Calculated properties

Formula & Symmetry & Theory & D(E) averaged from about 0.2 eV below to about 0.2 eV above E_F [states/eV per atom] \\
\hline
GeSb2Zr6 & P-62m & DFT (r2SCAN) & 0.366 \\